Calculated properties

Crystal & Space group & Theory & Calculated direct gap E_g,dir [eV] \\
\hline
Al4P2AsSb & No. 111 & M08-HX & 3.122 \\